GeSbSe₃ [R3̄], +1% strain applied along the [11̄00] axis | DFT-LDA (remark: without LO-TO splitting) | highest zone-center phonon: 314 cm-1
ordered WS₁.₂Se₀.₈ [Cm] | r2SCAN+D3(BJ) (remark: doubtful) | electron effective mass: 0.56 m_e